Simulation summary

Compound & System & Functional & Remark & Transition level above valence band of amorphous In2O3 (+4/+3) [eV] \\
\hline
an O vacancy with added N near the interface of amorphous HfO2 on amorphous In2O3 & 1.0 Å into the amorphous HfO2 from interface 1 & r²SCAN & one site in one model; a metastable level in HSE06; the defect moves or rebonds away from this site; includes a wider rearrangement of the stack; the same calculation in HSE06 missed its lab check & 1.11 \\